Formula & Symmetry & Method & Result \\
\hline
Y$_3$RhIr$_2$In$_2$Sn & Amm2 & r2SCAN & second-order elastic constant C$_{11}$ 137 GPa; second-order elastic constant C$_{12}$ 102 GPa; second-order elastic constant C$_{13}$ 99.2 GPa; second-order elastic constant C$_{22}$ 158 GPa; second-order elastic constant C$_{23}$ 106 GPa; second-order elastic constant C$_{33}$ 152 GPa \\
Nb$_2$RuTe$_4$ & C2/m & r2SCAN & imaginary part of the dielectric constant due to interband transitions at 3 eV 14; imaginary part of the dielectric constant due to interband transitions at 5 eV 11 \\
Mg$_2$CuAu$_9$ & P4/mmm & r2SCAN & second-order elastic constant C$_{11}$ 157 GPa; second-order elastic constant C$_{12}$ 126 GPa; second-order elastic constant C$_{13}$ 123 GPa; second-order elastic constant C$_{33}$ 159 GPa; second-order elastic constant C$_{44}$ 31.6 GPa; second-order elastic constant C$_{66}$ 33.3 GPa \\
Sr$_5$In$_6$ & P-6m2 & r2SCAN & reflectance at 450 nm 49 %; reflectance at 550 nm 57 %; reflectance at 633 nm 58 %; reflectance at 650 nm 58 % \\
AgAuV$_2$S$_4$ & P-3m1 & HSE06 & theoretical E$_g$ 0.24 eV \\
LiMgRhF$_6$ & P4$_2$nm & r2SCAN & ΔE$_{hull}$ 0.0 meV per atom; cohesion energy 4.37 eV/atom; ρ 4.19 g/cm^3 \\
Na3MgMn2O6 & P1 & r2SCAN+U & Mn–O nearest-neighbor distance 1.89 Å; Mg–O nearest-neighbor distance 2.05 Å; Na–O nearest-neighbor distance 2.27 Å \\
Pt$_8$In$_2$Sb & P4/mmm & r2SCAN & per-atom electron population of the occupied Sb(5s) states 1.5; occupied Sb 5s band centre relative to E$_F$ -10.64 eV; per-atom electron population of the occupied Sb(5p) states 3.3; occupied Sb 5p band centre relative to E$_F$ -4.69 eV \\